The recoil ejection of Si from the surface of bare Si0.5Ge0.5(100), with buckled dimers (p(2×2)) (kick along the outward normal to the Si atom, which has 3 Si-Ge bonds to the surface and lies 0.88 Å below the highest atom, 1.22 nm² cell at 0 K, one trajectory after a recoil of 6.391 eV) was studied in r2SCAN molecular dynamics, where its surface-normal KE of Si (t = 8.21 fs) equals 5.72 eV, its surface-normal KE of Si (t = 17.22 fs) equals 4.58 eV, its surface-normal KE of Si (t = 25.4 fs) equals 4.00 eV, its surface-normal KE of Si (t = 36.09 fs) equals 2.99 eV, its surface-normal KE of Si (t = 49.08 fs) equals 1.84 eV and its surface-normal KE of Si (t = 66.27 fs) equals 1.00 eV.

Within r²SCAN, Rh$_{2}$Si (space group Pnma) (remark: not checked against measurements) is found to have a combined area of the spin-up and spin-down Fermi surfaces of 21.9 Å⁻², a v$_{F}$ (Fermi-surface average) of 2.83 ×10⁵ m/s and a Fermi-level DOS per atom of 0.768 states/(eV atom).